Calculated properties

| compound | system | method | remark | result |
|---|---|---|---|---|
| La on Hf's site in a stack of amorphous HfO2 and amorphous SiO2 between TiN(001) electrodes with 1.7 more O per nm² | 8.7 Å from the electrode's outer plane at interface 1 (with the amorphous HfO2) and 3.5 Å from the boundary between the oxides, in the amorphous HfO2, at a site bonded to 7 O, 8.6×10¹³ per cm² | HSE06 | one site in one model | stable charge state for E_F at the electrode Fermi level -1 e; number of electrons transferred from the defect to the electrode (Bader) -0.43; shortest bond length of the La atom, to O 2.290 Å; Bader partial charge of La 2.16 e |
| La substituting for Hf in a TiN(001)/monoclinic HfO2(010)/TiN(001) stack carrying 7.5 extra O atoms per nm² | 8.5 angstrom from the electrode's outer atomic plane at interface no. 1, inside monoclinic HfO2, bonding partners 7 O, 9.4×10¹³ per square centimetre | LAK | one site in one model | stable charge state for E_F at the electrode Fermi level -1 e; number of electrons transferred from the defect to the electrode (Bader) -0.35; Bader partial charge of La 2.17 e |
| Y occupying one Hf site in a monoclinic HfO2(010) stack with Mo(110) top and bottom electrodes and extra O at an areal density of 5.6 nm⁻² | 10.5 angstrom from the electrode's outer atomic plane at interface no. 2, inside monoclinic HfO2, bonding partners 7 O, 9.4×10¹³ per square centimetre | r2SCAN | one site in one model | stable charge state for E_F at the electrode Fermi level -1 e; number of electrons transferred from the defect to the electrode (Bader) -0.38; Bader partial charge of Y 2.24 e; shortest bond length of the Y atom, to O 2.160 Å |
| V_O in TiN(001)/a-SiO2/TiN(001) with 1.7 additional O/nm² | within the amorphous SiO2 layer, d = 6.2 Å from the electrode's outermost plane, interface 2, 2 Si neighbours, 8.6×10¹³ cm^-2 | HSE06 | one site in one model | stable charge state for E_F at the electrode Fermi level 0.00 e; number of electrons transferred from the defect to the electrode (Bader) -0.01; minimum Si-Si distance across the vacant site 2.46 Å |